DFT results

Crystal	Space group	System	Method	Remark	Density of states within about 0.2 eV of the Fermi energy [states/eV per atom]
trigonal CdSnSTe	P3m1	keeping the CdHgSTe lattice	LDA (VWN)	doubtful	0.118